{"compound": "amorphous In-Zn oxide (In:Zn = 5:1)", "system": "In atom (bonded to 4 O; 3.92 Å from the defect) at an O vacancy holding one H (charge +1; as H on metal; the missing O was bonded to 4 In; nearest metals In at 2.0 Å, In at 2.3 Å, In at 2.5 Å, In at 2.9 Å and Zn at 3.4 Å)", "method": "LAK on r²SCAN geometries", "remark": "such values missed their lab check, which had only other elements; a learned potential made the glass", "quadrupole coupling C_Q of ¹¹⁵In [MHz]": 355}
{"compound": "amorphous In-Ga oxide (In:Ga = 3:1)", "system": "In atom (bonded to 6 O at 2.12 to 2.36 Å) (the higher in coupling of 2 such), defect-free, quenched sample 6", "method": "r²SCAN with semicore states", "remark": "such values missed their lab check, which had only other elements; a learned potential made the glass", "quadrupole coupling C_Q of ¹¹⁵In [MHz]": -131}